| formula | symmetry | system | method | remark | result |
|---|---|---|---|---|---|
| C6H6* + O* → cyclo[CCHCHCHCHCH]* + OH* on the Ru(10-15) surface | - | - | rev-vdW-DF2 | - | TS C···H distance (bond cleavage) 1.46 Å; H-O bond length in the transition state (forming bond) 1.17 Å; ν_imag of the transition state (magnitude, slab frozen) 1177 cm^-1; transition-state net Bader charge of the adsorbate -1.17 e; E_ZPE(TS) − E_ZPE(IS) -0.18 eV |
| perovskite cell of 8 CaTiO3 units with 6 of its titanium atoms replaced by zirconium | - | SQS, no configurational averaging, zero stress, space group: P21, pseudocubic axes: a ≤ b ≤ c | PBEsol on r²SCAN+rVV10 geometries | not checked against measurements | average Born effective charge of Ca along the a axis 2.46 e; mean calcium dynamical effective charge along the b axis 2.42 e; mean Born effective charge Z*cc of Ca 2.38 e; average Born effective charge of Zr along the a axis 6.00 e; mean zirconium dynamical effective charge along the b axis 6.02 e; mean Born effective charge Z*cc of Zr 5.76 e |
| Al-doped 3C-SiC (F-43m) with 6.25% of the Si sites substituted (3.0×10²¹ cm⁻³) | - | periodic charge-neutral doping, pristine r2SCAN lattice constants, SOC not included | LAK on r²SCAN geometries | the same calculation in HSE06 missed its lab check | computed ΔEg on doping (host-like band edges) -0.014 eV |
| a-InZnO (In:Zn = 5:1) | - | In atom (bonded to 6 O; 2.55 Å from the defect) at interstitial H (charge -1; as a hydroxyl; nearest metals Zn at 2.1 Å, In at 2.5 Å, In at 2.5 Å, In at 2.6 Å and In at 3.2 Å) | HSE06 on r²SCAN geometries | such values missed their lab check, which had only other elements; a learned potential made the glass; it may ionize in a larger cell; metals trap two of the electrons, and in HSE06 such forms are almost never as stable as charge +1 | quadrupole coupling constant C_Q of ¹¹⁵In 332 MHz |
| methylated a-SiO2 (SiOCH model) with 2.8 Si-CH3 and 1.4 OH per nm² | - | reaction O-H* + Si(nPr)(OMe)3 → O-Si(nPr)(OMe)2* + MeOH (Si(nPr)(OMe)3 = trimethoxy(propyl)silane), in-plane cell area 1.45 nm², pressure of the gas 10 Pa | transition-state theory on HSE06-D3(BJ)//r²SCAN+rVV10 | r2SCAN+rVV10 missed its lab check on sticking probabilities; one patch of a glass that a learned potential made; the saddle covers only part of the step; the slab may have a lower form | log₁₀ of the net reaction rate per surface site (s⁻¹) at 150 °C, side reactions ignored -7.6; log₁₀ of the net reaction rate per surface site (s⁻¹) at 250 °C, side reactions ignored -7.1; log₁₀ of the net reaction rate per surface site (s⁻¹) at 350 °C, side reactions ignored -6.8; log₁₀ of the net reaction rate per surface site (s⁻¹) at 450 °C, side reactions ignored -6.5 |
| monoclinic HfO2 | P21/c | Ni on Hf's site, net spin 1 μB at charge -1 and 2 μB at charge -2 | DFT-r2SCAN | the spin is unsure; such values missed their lab check | FWHM at 0 K of the luminescence from electron capture by a centre of charge -1 0.57 eV |
| hafnium-doped β-Ga2O3 (C2/m) at a doping level of 6.3×10²⁰ cm⁻³ (1.67% of the gallium sites) | - | uncharged dopants in a regular array, each next to 6 oxygen atoms, r2SCAN lattice as before doping, SOC ignored | DFT-r2SCAN | not checked against measurements | electron–dopant coupling strength (RMS matrix element × cell volume, Δk = 0.56 Å⁻¹, 0.92 eV from the CB edge) 11 eV Å³ |
| otherwise H-covered 4H-SiC(000-1) with bilayer steps | - | reaction GeH4(g) → GeH3* + H* (dissociative adsorption; GeH3 goes to the C atom and H to the Si atom) at an atom of a step's edge and a top atom bonded to it (bare Si and bare C), 2.62 nm² cell | HSE06-D3(BJ)//r²SCAN+rVV10 | not checked against measurements | adsorption energy before reaction (negative if bound) -0.51 eV; reaction energy relative to the separated reactants -3.08 eV |
| Si-for-Hf substitution in the TaN(001)/a-HfO2/TaN(001) stack (excess O: 4.8 nm⁻²) | - | 3.0 Å from the outermost atomic plane of the electrode at interface 1, coordinated by 1 N and 6 O, 8.0×10¹³ cm⁻² | LAK | one site in one model; includes a wider rearrangement of the stack; not checked against measurements | formation energy at the electrode Fermi level, referenced to Si and hcp Hf 3.35 eV |
| bare Pt(111) surface | - | reaction Mo(CO)6 → Mo(CO)5* + CO* (dissociative adsorption), surface supercell of 1.07 nm² | transition-state theory on RPBE//r²SCAN+rVV10 | r2SCAN+rVV10 missed its lab check on barriers; its electronic state is in doubt | log10[k(100 °C)/s⁻¹], starting from the adsorbed state 11.7; log10[k(200 °C)/s⁻¹], starting from the adsorbed state 12.0; log10[k(300 °C)/s⁻¹], starting from the adsorbed state 12.1; log10[k(400 °C)/s⁻¹], starting from the adsorbed state 12.2 |
| decomposition of surface-bound WHBr to surface-bound WH and bromine adatom on W(110) | - | - | optB88-vdW//rev-vdW-DF2 | this method puts whole depositions too far uphill | ΔrE for separately adsorbed species 0.31 eV |
| AlAu2 | Pnma | at the r2SCAN equilibrium geometry, lattice constants ordered b < a < c | DFT-HSE06 | - | ballistic conductance per unit area across the (001) plane 0.386 ×10¹⁵ S/m²; ballistic conductance per unit area across the (100) plane 0.525 ×10¹⁵ S/m²; ballistic conductance per unit area across the (010) plane 0.601 ×10¹⁵ S/m²; ballistic conductance per unit area across the (110) plane 0.573 ×10¹⁵ S/m²; ballistic conductance per unit area across the (101) plane 0.480 ×10¹⁵ S/m²; ballistic conductance per unit area across the (011) plane 0.577 ×10¹⁵ S/m² |
| the gas-phase reaction MoCp2 + SiH3OH → MoH(OSiH3)Cp2 | - | second reactant: a molecular model of a lone silanol, in its smallest model; surface modeled: silica | ωB97M-V//ωB97X-D3(BJ) | not checked against measurements | ΔH‡(298 K) relative to separated reactants on the singlet surface 38.8 kJ mol⁻¹ |
| the reaction H2* + Br* → HBr* + H* on Al/Sc-terminated Al3Sc(111) | - | - | harmonic transition-state theory on optB88-vdW//rev-vdW-DF2 | the same calculation in rev-vdW-DF2 missed its lab check on barriers | log10 of the forward rate constant in site⁻¹ s⁻¹ at 200 °C and unit coverages -1.4; log10 of the forward rate constant in site⁻¹ s⁻¹ at 300 °C and unit coverages 1.1; log10 of the forward rate constant in site⁻¹ s⁻¹ at 400 °C and unit coverages 2.9; log10 kb (s⁻¹ per site, unit coverages) at 300 °C 12.4 |
| the gas-phase dissociative electron attachment e⁻ + GeEt2Cl2 → GeEtCl2⁻ + C2H5 | - | - | r²SCAN-D4//ωB97X-D3(BJ) | not checked against measurements | 0 K thermochemical limit for the reaction 0.19 eV |
| isolated Sb⁰–Tl⁰ atom pair | - | lowest state found, E(AB) − E(A) − E(B) | scalar-relativistic ωB97M-V | not checked against measurements | interaction energy at a separation of 0.4 Å 8892.6 eV; interaction energy at a separation of 0.45 Å 6234.1 eV; interaction energy at a separation of 0.5 Å 4527.8 eV; interaction energy at a separation of 0.6 Å 2554.1 eV; interaction energy at a separation of 0.7 Å 1485.1 eV; interaction energy at a separation of 0.8 Å 895.1 eV |
| CH3CH2O adsorbed on Rh(111) precovered with 6.0 Cl per nm² | - | 1.01 nm² cell | r²SCAN+rVV10//rev-vdW-DF2 | the same calculation in rev-vdW-DF2 missed its lab check on clean surfaces; the slab's lower magnetic state isn't used | E_form (ref. CH4(g), H2O(g), H2(g)) 1.63 eV; E_ads − E_ads(clean surface), positive if weaker 0.44 eV |
| dissociation of adsorbed CHOH into adsorbed COH and H on the Al/Rh-terminated RhAl(110) surface | - | - | harmonic transition-state theory on RPBE//rev-vdW-DF2 | - | log10(kf/s⁻¹) at 200 °C 6.2; log10(kf/s⁻¹) at 300 °C 7.4; log10(kf/s⁻¹) at 400 °C 8.2; log10 kb (s⁻¹ per site, unit coverages) at 300 °C 5.0 |
| electron-induced loss of a singly charged hydrogen cation from gas-phase SbH2(SiH3) leaving neutral SbH(SiH3) and 2 free electrons | - | - | r²SCAN-D4//ωB97X-D3(BJ) | not checked against measurements | 0 K thermochemical limit for the reaction 16.31 eV |
| substrate-free Hf0.5Zr0.5O2 film 8 cation layers thick, cut parallel to the (001) plane of the monoclinic P21/c crystal | - | alternating Hf/Zr layers, 2 substitution(s) of 2 F for one O per 27 Å² cell on each side | r²SCAN+rVV10 | not checked against measurements | mean Bader charge of the cations in cation layer 1 from the higher-vacuum-level face 2.76 e; mean Bader charge of the cations in cation layer 2 from the higher-vacuum-level face 2.66 e; mean Bader charge of the cations in cation layer 3 from the higher-vacuum-level face 2.66 e; mean Bader charge of the cations in cation layer 4 from the higher-vacuum-level face 2.66 e; mean Bader charge of the cations in cation layer 5 from the higher-vacuum-level face 2.66 e; mean Bader charge of the cations in cation layer 6 from the higher-vacuum-level face 2.66 e |
| monoclinic (P21/c) ZrO2 with Pb on 6.25% of the cation sites and compensating vacancies on 3.12% of the O sites | - | stress-free, one quasi-random Zr30Pb2O62 cell | r²SCAN+rVV10 | - | lattice parameter β of the monoclinic cell 98.5 °; cell volume normalised by the number of cation sites 35.38 Å^3 |
| Nb | Im-3m | substitutional platinum atom (PtNb) | PBEsol + defect scattering theory | - | dilute-limit defect resistivity per at.% 2.38 μΩ cm per at.% |
| Ca-Ti co-doped wurtzite Al0.67Sc0.33N with 4.17% Ca and 4.17% Ti on the cation sites | - | zero stress, one Al28Sc16Ti2Ca2N48 special quasirandom structure (SQS), single-domain | DFT-HSE06 | not checked against measurements | e33 piezoelectric coefficient 2.57 C m⁻²; e31 piezoelectric coefficient -0.66 C m⁻²; e15 piezoelectric coefficient -0.24 C m⁻²; effective piezoelectric stress coefficient e31,f of a clamped film -2.43 C m⁻² |
| amorphous Al2O3 with 7.2 OH per nm² | - | MoO2Cl2 adsorbed on a full inhibitor layer of (dimethylamino)trimethylsilane (bound by SiMe3(NMe2) + H* → SiC3H9* + C2H7N; 2.7 per nm²), less one molecule per cell,, 1.11 nm² cell | rev-vdW-DF2//r²SCAN+rVV10 | not checked against measurements; one patch of a glass that a learned potential made; the slab has a lower form | ΔE_ads for the molecularly adsorbed state (negative = stable) -1.25 eV |